* Cl<sub>4</sub>Cu<sub>3</sub>O (No. 13): rev-vdW-DF2 average volume per atom 22.7 A^3/atom